| compound | system | functional | remark | minimum removal energy over the sites sampled, any ligands coming from the surface [eV] |
|---|---|---|---|---|
| N-adsorbed Si(100) (θ = 1.7 N/nm², clean starting surface: p(2×2), buckled dimers) | removal of one surface atom as Si(g), 1.18 nm² surface cell | rev-vdW-DF2//r2SCAN+rVV10 | not checked against measurements; a rebuilt layer, which a real surface needn't reach; an upper bound | 5.15 |
| Ge(111) with a full top-site H termination (one H per top Ge atom) after adsorbing 1.6 H per nm² | removal of one surface atom as GeH(g), 1.25 nm² surface cell | HSE06//r2SCAN+rVV10 | not checked against measurements; a rebuilt layer, which a real surface needn't reach; an upper bound | 5.67 |